First-principles data

PBEsol run on ThHg3 (P6_3/mmc) finished: calculated energy gap = 0.00 eV
HSE06 run on Rb2PdPt2Te4 (Fmmm) finished: calculated energy gap = 1.05 eV